transition state in the aqueous cleavage of the Nb-N bond of NbO(OH)2-NHNbO(OH)2 (a cluster model of the oxidised surface of a nitride of Nb) by water, 3 further explicit waters, in pure water, hydrolysis; at this point: Nb-N breaks by ωB97M-V/SMD//B3LYP-D4 => WBI of the Nb–N bond to the leaving group 0.04